At the r2SCAN level, Ag3NiSb3S8 (R-3m) (remark: metallic, and in good metals electrons carry most of the heat) shows a bulk over shear modulus of 2.47, a longitudinal sound speed of 4.53 km/s, a transverse sound speed of 2.32 km/s, a mean sound speed of 2.60 km/s, a Debye temperature of 282 K and a minimum lattice thermal conductivity of 0.68 W/(m K). At the r2SCAN+rVV10 level, Sr4AuN2 (Cmcm) shows a formation energy of -0.7 eV per atom. At the r2SCAN level, SrPdTl2 (Cmcm) shows a mean Bader charge (Sr) of 1.38 e, a mean Bader charge (Pd) of -0.75 e and a mean Bader charge (Tl) of -0.31 e. According to r2SCAN, Sr4Ru6O18F (I23) has a formation energy of -1.9 eV per atom. According to r2SCAN, LaCu6Au6 (Immm) has a states at the Fermi level of 0.31 per eV per atom. In experiments on GaP (F-43m), the refractive index is 3.45 (300 K) and the electronic permittivity is 9.1 (300 K). At the r2SCAN shifted to the HSE06 gap level, wurtzite GaP (P63mc) shows a refractive index at long wavelengths of 2.95, an electronic permittivity of 8.72, a refractive index at 589 nm of 3.21, a birefringence at long wavelengths of 0.049, a birefringence at 589 nm of 0.066 and an onset of direct absorption at 1 per μm of 2.90 eV. According to r2SCAN, PaTaMn2H6 (R-3m) has a computed band gap of 0.0 eV. According to r2SCAN shifted to the HSE06 gap, La3NpO7 (P-1) has a refractive index at 589 nm (nearly perpendicular to the ab plane) of 1.99, a refractive index at 589 nm (at 40° from b) of 2.02 and a refractive index at 589 nm (at 31° from a) of 2.05.